crystal & system & theory & remark & result \\
\hline
β-Si₃N₄(101̄0) with NH₂ and NH coverages of 4.5 and 4.5 nm⁻² & etch step (*N)Si(OH)3 + H2O(g) → *NH + Si(OH)4(g) (H2O breaking the last Si-N back bond; once the site has reacted with 2 H2O; the site also has a dative bond to *NH2), 1.32 nm² cell & r2SCAN+rVV10 & this method missed its lab check on barriers; a barrierless path may exist; a higher saddle may lie on the way; a lower path may exist & barrier height ΔE‡ above the adsorbed pre-reaction complex 1.15 eV; barrier height relative to the separated reactants 0.40 eV; transition-state energy relative to the adsorbed products 2.04 eV; overall activation energy (maximum energy rise from any state to any later state, desorption included) 1.43 eV \\
Si₄O₅N₂/Si(001) & O atom (bonded to 2 Si at 1.65 to 1.67 Å with an angle of 143°; 2.4 Å from the defect's centre; 0.4 Å into the Si from the interface) at interstitial H (charge 0; spin moment 1 μB; at the interface) in a stack & HSE06 ΔSCF & atoms' shifts narrowly missed their lab check; one small model of the interface; the mean of any spin-split line; atoms move off their sites & E_B(O 1s, with defect) − E_B(O 1s, same atom without defect) 0.34 eV \\
thermal ALD of HfSi on Si-terminated HfSi(210) (axes b < c < a) from Hf(CH3O)(MeCp)2(CH3), then SiCl4, then H2 & doses: 10 Pa for 2 s then 100 Pa for 10 s then 100 Pa for 10 s, with 5 s purges & a mean-field microkinetic model on optB88-vdW//rev-vdW-DF2 (worse than guessing on published processes) & this model missed its lab check; the model has no sink for the precursor's carbon, so any that stays limits growth; some by-products' volatility is assumed; no growth of HfSi, with solid HfC favoured; that may be false, as this functional puts deposition too far uphill; not yet steady & net growth per cycle of hafnium at a deposition temperature of 300 °C 0.00 atoms/nm²; net growth per cycle of silicon at a deposition temperature of 300 °C 0.0091 atoms/nm² \\
α-cristobalite SiO₂(101) surface with 4.9 single silanol groups per nm² & band of the O-H stretch of weakly hydrogen-bonded OH bonded to Si (one mode per cell) at the reacting site before the step Ge-O-H* + Hf(NMe2)4 → Ge-O-Hf(NMe2)3* + HNMe2 (earlier: GeCl4 binds at O-H and loses Cl as HCl, then H2O replaces the grafted group's Cl with OH, releasing HCl (three times)), 1.6 nm² cell & r2SCAN+rVV10 & - & mean bond distance of the stretching bonds 0.965 Å; bond-projected interatomic force constant in Cartesian coordinates 48.7 eV/Å²; H···O hydrogen-bond length 2.57 Å \\